1. C3Se2Cl4 (space group P21/m), neutral Cl vacancy (site 3 of 3), 36-atom cell, from the pure elements: optB88-vdW (remark: doubtful: it includes the strain energy of another functional's geometry) formation enthalpy 2.85 eV
2. Cd5ZnS5Te (space group P3m1), Cd-site Tl (site 3 of 5), 1 in 20: AM05 (remark: doubtful: the moment doesn't fit the electron count, so bands are partly filled on this k-mesh) computed energy of the lowest unoccupied state relative to the highest occupied state 0.000 eV